Simulation summary

Task: estimate the r2SCAN result for Sc5PtAl4 in P4/mmm.
Answer: Sc 3d contribution to N(EF) in states per eV per Sc atom 0.49, Pt 5d contribution to N(EF) in states per eV per Pt atom 0.23 and Al 3p contribution to N(EF) in states per eV per Al atom 0.13

Task: estimate the r2SCAN result for intermetallic YTaFe4 in F-43m.
Answer: Y 4d contribution to N(EF) in states per eV per Y atom 0.38, Ta 5d contribution to N(EF) in states per eV per Ta atom 0.72 and Fe 3d contribution to N(EF) in states per eV per Fe atom 0.43

Task: estimate the r2SCAN result for Cu3SbSe4 in P-43m.
Answer: Cu 3d contribution to N(EF) in states per eV per Cu atom 0.24, Sb 5s contribution to N(EF) in states per eV per Sb atom 0.099, Sb 5p contribution to N(EF) in states per eV per Sb atom 0.062 and Se 4p contribution to N(EF) in states per eV per Se atom 0.28

Q: What does r2SCAN give for intermetallic ZrMn2 in P6_3/mmc?
A: The Zr 4d contribution to N(EF) in states per eV per Zr atom is 0.48 and the Mn 3d contribution to N(EF) in states per eV per Mn atom is 0.31.

Task: estimate the r2SCAN result for intermetallic Mg8Rh2Pt in C2/m.
Answer: Rh 4d contribution to N(EF) in states per eV per Rh atom 0.35 and Pt 5d contribution to N(EF) in states per eV per Pt atom 0.16

Q: What does r2SCAN give for intermetallic CrFe2Rh5 in Pbam?
A: The Cr 3d contribution to N(EF) in states per eV per Cr atom is 0.74, the Fe 3d contribution to N(EF) in states per eV per Fe atom is 0.44 and the Rh 4d contribution to N(EF) in states per eV per Rh atom is 0.91.

Task: estimate the r2SCAN result for intermetallic Cu2InSn in Amm2.
Answer: Cu 3d contribution to N(EF) in states per eV per Cu atom 0.079, In 5s contribution to N(EF) in states per eV per In atom 0.10, In 5p contribution to N(EF) in states per eV per In atom 0.28, Sn 5s contribution to N(EF) in states per eV per Sn atom 0.079 and Sn 5p contribution to N(EF) in states per eV per Sn atom 0.39

Q: What does r2SCAN+rVV10 give for SiAsPo3 in R-3?
A: The As 4s contribution to N(EF) in states per eV per As atom is 0.00, the As 4p contribution to N(EF) in states per eV per As atom is 0.00, the Si 3p contribution to N(EF) in states per eV per Si atom is 0.00 and the Po 6p contribution to N(EF) in states per eV per Po atom is 0.001.

Q: What does r2SCAN give for intermetallic Ba6PdPtAg2 in P2_1/c?
A: The Ba 5d contribution to N(EF) in states per eV per Ba atom is 0.66, the Pd 4d contribution to N(EF) in states per eV per Pd atom is 0.049, the Pt 5d contribution to N(EF) in states per eV per Pt atom is 0.059 and the Ag 4d contribution to N(EF) in states per eV per Ag atom is 0.016.

Task: estimate the r2SCAN result for intermetallic FrInPb in P4/nmm.
Answer: In 5s contribution to N(EF) in states per eV per In atom 0.097, In 5p contribution to N(EF) in states per eV per In atom 0.17, Pb 6s contribution to N(EF) in states per eV per Pb atom 0.015 and Pb 6p contribution to N(EF) in states per eV per Pb atom 0.44

Q: What does r2SCAN give for Sr2IrPtN in P4/mmm?
A: The Sr 4d contribution to N(EF) in states per eV per Sr atom is 0.080, the Ir 5d contribution to N(EF) in states per eV per Ir atom is 0.40, the Pt 5d contribution to N(EF) in states per eV per Pt atom is 0.11 and the N 2p contribution to N(EF) in states per eV per N atom is 0.21.

Q: What does r2SCAN give for intermetallic GdCd3 in P6_3/mmc?
A: The Gd 5d contribution to N(EF) in states per eV per Gd atom is 1.05, the Gd 4f contribution to N(EF) in states per eV per Gd atom is 0.029 and the Cd 4d contribution to N(EF) in states per eV per Cd atom is 0.010.

Q: What does r2SCAN give for Sr6InSi2 in Immm?
A: The Sr 4d contribution to N(EF) in states per eV per Sr atom is 0.52, the In 5s contribution to N(EF) in states per eV per In atom is 0.016, the In 5p contribution to N(EF) in states per eV per In atom is 1.03 and the Si 3p contribution to N(EF) in states per eV per Si atom is 0.59.

Task: estimate the r2SCAN result for intermetallic La2AuIn3 in Pmm2.
Answer: La 5d contribution to N(EF) in states per eV per La atom 1.05, La 4f contribution to N(EF) in states per eV per La atom 0.096, Au 5d contribution to N(EF) in states per eV per Au atom 0.083, In 5s contribution to N(EF) in states per eV per In atom 0.023 and In 5p contribution to N(EF) in states per eV per In atom 0.34

Task: estimate the r2SCAN result for Mg3In2Sn3 in C2.
Answer: In 5s contribution to N(EF) in states per eV per In atom 0.13, In 5p contribution to N(EF) in states per eV per In atom 0.37, Sn 5s contribution to N(EF) in states per eV per Sn atom 0.069 and Sn 5p contribution to N(EF) in states per eV per Sn atom 0.46

Task: estimate the r2SCAN result for intermetallic Zr8MoSn2 in Immm.
Answer: Zr 4d contribution to N(EF) in states per eV per Zr atom 1.07, Mo 4d contribution to N(EF) in states per eV per Mo atom 0.39, Sn 5s contribution to N(EF) in states per eV per Sn atom 0.024 and Sn 5p contribution to N(EF) in states per eV per Sn atom 0.29

Q: What does r2SCAN give for intermetallic Sc3Hf3FeBi2 in P-62m?
A: The Sc 3d contribution to N(EF) in states per eV per Sc atom is 0.40, the Hf 5d contribution to N(EF) in states per eV per Hf atom is 0.50, the Fe 3d contribution to N(EF) in states per eV per Fe atom is 0.27, the Bi 6s contribution to N(EF) in states per eV per Bi atom is 0.002 and the Bi 6p contribution to N(EF) in states per eV per Bi atom is 0.064.

Task: estimate the r2SCAN result for La2FeGa2Ge4 in I4/mmm.
Answer: Ge 4p contribution to N(EF) in states per eV per Ge atom 0.26

Task: estimate the r2SCAN result for calcium silver germanide (CaAgGe2) in Pnma.
Answer: Ca 3d contribution to N(EF) in states per eV per Ca atom 0.22, Ag 4d contribution to N(EF) in states per eV per Ag atom 0.070, Ge 4s contribution to N(EF) in states per eV per Ge atom 0.018 and Ge 4p contribution to N(EF) in states per eV per Ge atom 0.30

Task: estimate the r2SCAN result for Ni2SiP in Pbca.
Answer: Ni 3d contribution to N(EF) in states per eV per Ni atom 0.38, Si 3p contribution to N(EF) in states per eV per Si atom 0.24 and P 3p contribution to N(EF) in states per eV per P atom 0.28

Task: estimate the r2SCAN result for intermetallic ScInGa2 in P4/mmm.
Answer: Sc 3d contribution to N(EF) in states per eV per Sc atom 0.53, In 5s contribution to N(EF) in states per eV per In atom 0.072, In 5p contribution to N(EF) in states per eV per In atom 0.19, Ga 4s contribution to N(EF) in states per eV per Ga atom 0.11 and Ga 4p contribution to N(EF) in states per eV per Ga atom 0.22

Q: What does r2SCAN+rVV10 give for BaIrAs in P213?
A: The Ba 5d contribution to N(EF) in states per eV per Ba atom is 0.18, the Ir 5d contribution to N(EF) in states per eV per Ir atom is 0.31, the As 4s contribution to N(EF) in states per eV per As atom is 0.010 and the As 4p contribution to N(EF) in states per eV per As atom is 0.22.

Task: estimate the r2SCAN result for intermetallic Ca5Sn3 in P6_3/mcm.
Answer: Ca 3d contribution to N(EF) in states per eV per Ca atom 0.50, Sn 5s contribution to N(EF) in states per eV per Sn atom 0.011 and Sn 5p contribution to N(EF) in states per eV per Sn atom 1.08

Q: What does r2SCAN give for intermetallic Nb5Rh6Pd in Immm?
A: The Nb 4d contribution to N(EF) in states per eV per Nb atom is 1.03, the Rh 4d contribution to N(EF) in states per eV per Rh atom is 0.61 and the Pd 4d contribution to N(EF) in states per eV per Pd atom is 0.65.

Task: estimate the r2SCAN result for intermetallic HfZrCuZn in P4mm.
Answer: Hf 5d contribution to N(EF) in states per eV per Hf atom 0.92, Zr 4d contribution to N(EF) in states per eV per Zr atom 1.19, Cu 3d contribution to N(EF) in states per eV per Cu atom 0.20 and Zn 3d contribution to N(EF) in states per eV per Zn atom 0.018

Q: What does r2SCAN give for Fe4Rh4Pd5 in I4/m?
A: The Fe 3d contribution to N(EF) in states per eV per Fe atom is 0.54, the Rh 4d contribution to N(EF) in states per eV per Rh atom is 0.86 and the Pd 4d contribution to N(EF) in states per eV per Pd atom is 0.33.

Q: What does r2SCAN give for Y2Rh5AlB2 in P4/mbm?
A: The Y 4d contribution to N(EF) in states per eV per Y atom is 0.26, the Rh 4d contribution to N(EF) in states per eV per Rh atom is 0.26, the Al 3p contribution to N(EF) in states per eV per Al atom is 0.18 and the B 2p contribution to N(EF) in states per eV per B atom is 0.17.

Task: estimate the r2SCAN+rVV10 result for rubidium rhodium chloride (Rb2RhCl6) in Fm-3m.
Answer: Rh 4d contribution to N(EF) in states per eV per Rh atom 3.46 and Cl 3p contribution to N(EF) in states per eV per Cl atom 0.51

Task: estimate the r2SCAN result for intermetallic Sc2Rh3Al in P4/mmm.
Answer: Sc 3d contribution to N(EF) in states per eV per Sc atom 0.16, Rh 4d contribution to N(EF) in states per eV per Rh atom 0.25 and Al 3p contribution to N(EF) in states per eV per Al atom 0.24

Task: estimate the r2SCAN result for intermetallic Nb6Mo5Ru in Immm.
Answer: Nb 4d contribution to N(EF) in states per eV per Nb atom 0.34, Mo 4d contribution to N(EF) in states per eV per Mo atom 0.59 and Ru 4d contribution to N(EF) in states per eV per Ru atom 0.52

Task: estimate the r2SCAN result for ordered Fe3Ga0.2Al0.8 in P4/mmm.
Answer: Fe 3d contribution to N(EF) in states per eV per Fe atom 0.37, Ga 4s contribution to N(EF) in states per eV per Ga atom 0.023, Ga 4p contribution to N(EF) in states per eV per Ga atom 0.27 and Al 3p contribution to N(EF) in states per eV per Al atom 0.27

Q: What does r2SCAN give for barium indium gallium germanide (Ba2In4GaGe3) in P-4m2?
A: The Ba 5d contribution to N(EF) in states per eV per Ba atom is 0.23, the In 5s contribution to N(EF) in states per eV per In atom is 0.077, the In 5p contribution to N(EF) in states per eV per In atom is 0.17, the Ga 4s contribution to N(EF) in states per eV per Ga atom is 0.077, the Ga 4p contribution to N(EF) in states per eV per Ga atom is 0.27 and the Ge 4s contribution to N(EF) in states per eV per Ge atom is 0.055.